Simulation summary

We ran r2SCAN ΔSCF on a Ga atom (with a share of the trapped electrons; neighbours O at 1.83, 1.86 and 1.94 Å; nearest metal Ga at 2.39 Å; 1.69 Å from the defect) at an O vacancy (charge 0; the missing O was bonded to 2 Ga and 1 Zn; nearest metals Ga at 1.7 Å, Ga at 1.7 Å, Zn at 2.8 Å, Ga at 3.2 Å and Ga at 3.3 Å) in amorphous multicomponent oxide with In, Ga and Zn cations in a mole ratio of 1:3:2 (remark: not checked against measurements; a learned potential made the glass) and found that its Ga 2p core-level shift (CLS) from the mean Ga binding energy in the pristine film is -0.30 eV.